Calculations on TaPd2 (space group Immm) (ε_[001] = -0.75%, uniaxial) with HISS (remark: doubtful: it relaxed to a cell whose proportions differ from the given one's by over 8%) yield a density of electronic states g(E) within roughly 0.2 eV on either side of the Fermi level of 0.426 states/eV per atom, an average v_F of 5.801 10⁵ m/s, an E(ε) − E(0) of 0.802 meV/atom and a tension-positive uniaxial stress of -2.045 GPa.